Calculated properties

When the step from cyclo[CH(O)CH$_2$CH$_2$CHCHCH]* and O* (initial state) to cyclo[CCHCH(O)CH$_2$CH$_2$CH]* and OH* (final state) on the Ru(0001) facet is calculated with RPBE//rev-vdW-DF2, the transition-state energy relative to the separately adsorbed reactants is 1.68 eV.
When the reaction MoO2I2* + Si* → MoO2I* + SiI* on Mo(110) is calculated with optB88-vdW//rev-vdW-DF2 (remark: the same calculation in rev-vdW-DF2 missed its lab check), the transition-state energy relative to the separately adsorbed reactants is 1.37 eV.